Ba3SrTi4O12 in I4mm, (100) surface, outermost layer half a layer of Ti4O8, subsurface Ba3SrO4, from the bulk band edges | HSE06 | electron affinity: 3.2 eV